Calculated properties

With DFT-HSE06, we obtain for Nb on Hf's site next to interstitial O in monoclinic HfO2 in P21/c a metastable (−1/0) CTL above the VBM of 1.76 eV and a metastable (−1/0) CTL below the CBM of 3.96 eV. Calculations on MnRuIrGe in F-43m with r²SCAN + spin-orbit coupling yield an anisotropy constant K of -0.79 MJ/m³ and a magnetocrystalline anisotropy energy of -0.27 meV per magnetic atom.